amorphous HfO2 with 6.7 OH groups/nm², F atom (bonded to C, and to Hf of the surface) of intact adsorbed CHF3, adsorbed at an areal density of 0.84/nm² by HSE06 ΔSCF on r2SCAN+rVV10 geometries (remark: not checked against measurements; one small patch, and a learned potential made the glass) -> ΔEB(F 1s) relative to C-bonded F in CHF3 gas -1.42 eV
InGaZnO4 quenched into the amorphous state at 3 K ps⁻¹, In atom (bonded to 6 O; 3.70 Å from the defect) at an O vacancy (charge +2; the missing O was bonded to 2 Ga and 1 Zn; nearest metals Ga at 1.9 Å, Ga at 2.0 Å, Zn at 2.7 Å, Zn at 2.8 Å and Zn at 3.2 Å) by HSE06 on r2SCAN geometries (remark: such values missed their lab check, which had only other elements; a learned potential made the glass) -> ¹¹⁵In quadrupolar coupling constant C_Q 188 MHz
the aqueous cleavage of the Si-N bond of Si(NHSiH3)2(NH2)-NHSiH3 (a cluster model of silicon nitride) by H3PO4, 3 further explicit waters, etchant at 1 mol/L, associative path by ωB97M-V/SMD//B3LYP-D4 (remark: this method missed its lab check; the change with temperature is unreliable; ωB97M-V's Si-N barriers are far below those from measured etch rates) -> Gibbs energy of activation at 80 °C taken as the largest increase from the reactants or any preceding minimum 32.0 kJ/mol, decadic logarithm of the Eyring–Polanyi rate per bond in s⁻¹ at 80 °C with etchant at 1 mol dm⁻³ 8.1, Gibbs energy of activation at 160 °C taken as the largest increase from the reactants or any preceding minimum 50.1 kJ/mol, decadic logarithm of the Eyring–Polanyi rate per bond in s⁻¹ at 160 °C with etchant at 1 mol dm⁻³ 6.9
amorphous SiO2 with a surface OH density of 4.1 nm⁻², etch step (*O)SiF3 + HCOOH(g) → *OH + SiF3(OCHO)(g) (HCOOH breaking the last Si-O back bond; once the site has reacted with 2 HF), Si site, reactant r(Si-F) = 1.56, 1.57, 1.57 Å and r(Si-O) = 1.60 Å, rupture of the 1.60 Å bond, A_cell = 1.45 nm² by r2SCAN+rVV10 (remark: this method missed its lab check on barriers; a higher saddle may lie on the way; one patch of a glass that a learned potential made; one site of one small amorphous model; the saddle covers only a later part of the step; the surface is metastable, as it has a lower form) -> barrier height ΔE‡ above the adsorbed pre-reaction complex 0.96 eV, ΔE‡ measured from the separated reactants 0.29 eV
Ru(0001) slab with adsorbed cyclo[C(C(CH3)2)CHCHC(CH3)CHCH] by RPBE//rev-vdW-DF2 (remark: the same calculation in rev-vdW-DF2 missed its lab check) -> formation energy with CH4(g) and H2(g) as reference states 9.96 eV
amorphous phase of In-Ga-Zn-O with 2:1:3 cation stoichiometry, 12 Ga atoms, undefected host, quenched structure no. 2 by r²SCAN (remark: such values missed their lab check; a learned potential made the glass) -> mean absolute ⁷¹Ga quadrupolar coupling constant C_Q over all sites 13.7 MHz, average magnitude of C_Q(⁷¹Ga) for the 9 Ga atoms bonded to 4 O 12.2 MHz, average magnitude of C_Q(⁷¹Ga) for the 3 Ga atoms bonded to 5 O 18.1 MHz
ZrSi in Cmcm, orthorhombic, Zr-rich by 0.2 at.% by PBEsol + dilute-defect thermodynamics (remark: the same calculation in r2SCAN missed its lab check on diffusion in compounds; a lower path may exist) -> sum of effective vacancy formation and migration energies for Si vacancy diffusion along b at 300 °C 5.64 eV, sum of effective vacancy formation and migration energies for Zr vacancy diffusion along b at 300 °C 9.20 eV, total effective activation energy Qb for diffusion parallel to the b axis by the Si antisite/vacancy defect pair at 300 °C, sum of formation and migration terms 14.35 eV, total effective activation energy Qb for diffusion parallel to the b axis by the Zr antisite/vacancy defect pair at 300 °C, sum of formation and migration terms 4.50 eV, Q_eff for b-axis diffusion via divacancies at 300 °C, E_f + Em 7.17 eV, effective activation energy for diffusion via Si interstitials along the b axis at 300 °C (formation + migration) 9.03 eV
4H-SiC, Ni-for-Si substitution, minimum-energy configuration at every charge state by DD-r2SCAN (remark: not checked against measurements) -> relaxation volume for q = -2, EF at the VBM 5.0 Å^3, relaxation volume for q = -2, EF at the CBM 4.0 Å^3, strain derivative of the defect formation energy, dE_f/dε, for biaxial tension in the (001) plane, q = -2, EF at the VBM -35 meV/%, dE^f/dε under [100] uniaxial tension, charge state -2, EF = EV -14 meV/%
CHNH* → CNH* + H* on Mo(321) by harmonic transition-state theory on RPBE//rev-vdW-DF2 -> log10 of the rate constant of the forward reaction in s⁻¹ at 200 °C 8.2, log10 of the rate constant of the forward reaction in s⁻¹ at 300 °C 9.1, log10 of the rate constant of the forward reaction in s⁻¹ at 400 °C 9.8, log10(k_rev/s⁻¹) at 300 °C, per site at unit coverages 4.5
α-Al2O3, C-for-O substitution, charge +2, atom: O with 1 C at 1.60 Å and 3 Al at 1.91 to 1.98 Å, 1.6 Å from the defect by r2SCAN ΔSCF (remark: such values missed their lab check) -> binding-energy shift of the O 1s photoemission peak from its position in the defect-free material 2.17 eV, initial-state term of ΔEB(O 1s) (defective minus perfect crystal) 2.73 eV, screening contribution to the O 1s binding-energy shift with respect to the pristine crystal -0.56 eV
AlF3 bulk phase in R-3c, etch reaction AlF3(s) + Hacac(g) → AlF2(acac)(g) + HF(g) by r2SCAN+rVV10 -> overall reaction energy per removed atom 2.24 eV
wurtzite AlN doped with 16.7% Sc on the cation sites, film orientation (0001), 0% biaxial strain, Al40Sc8N48 simulation cell, one quasi-random structure by DFT-LDA (remark: not checked against measurements) -> longitudinal bulk acoustic wave velocity along the c axis, open circuit 9.63 km/s
beta-Si3N4, Fe interstitial, charge 0, spin 1, about S6 symmetry, nucleus: Si with 4 N at 1.73 to 1.74 Å, 4.53 Å from the atom with the most spin, mean of 6 alike by HSE (remark: the isotropic part lacks core polarization) -> isotropic part of the ²⁹Si hyperfine tensor 0.78 MHz, axial spin-dipolar term b of the ²⁹Si A-tensor (A∥ = a_iso + 2b) -0.24 MHz
ZrO2:Y (Pca2₁, 6.25% cation-site substitution, 1.56% of O sites vacant for charge balance), (111) epitaxial film, biaxial strain of -3%, alloy modelled by one Zr30Y2O63 SQS, spatially uniform switching where the spacer layers turn polar and the polar layers turn into spacers by HSE06 on r2SCAN+rVV10 geometries -> computed band gap (at the transition state) 4.98 eV
clean monoclinic ZrO2(-111), ordered monolayer of the phosphonic acid C6H7O3P (R-PO(OH)2 → RPO3H* + H*, R = phenyl, H* on a surface anion), 4.51 molecules/nm², 2 per cell by BEEF-vdW on rev-vdW-DF2 geometries (remark: not checked against measurements) -> per-molecule reaction energy ΔEr (from the uncoated surface and gaseous reactant, ΔEr < 0 favorable) -2.08 eV
Pt in place of one Al atom 5.4 Å below the Al-terminated Al3Ti(110) surface by RPBE on rescaled rev-vdW-DF2 geometries (remark: the same calculation in rev-vdW-DF2 missed its lab check on pure metals) -> substitutional formation energy E_form (Pt supplied by solid platinum, Al removed to solid aluminum) -0.84 eV